First-principles data

Crystal, Space group, Method, Distance to the convex hull [meV/atom], Cohesive energy [eV/atom], Calculated density [g/cc]
ordered Cs0.5K0.5C, "Pnma, No. 62", r²SCAN, 189, 4.05, 2.99